{"compound": "rearranged m-ZrO2(001) slab with HCl adsorbed on the bare surface at an areal density of 5.6 nm⁻²", "system": "surface area of 1.07 nm² per cell", "method": "r2SCAN+rVV10", "remark": "a rebuilt layer, which a real surface needn't reach; from a provisional projection", "average Cl–Zr ICOHP of added Cl bonded to 2 Zr [eV]": -2.34, "average Cl–Zr ICOBI of added Cl atoms coordinated to 2 Zr": 0.39}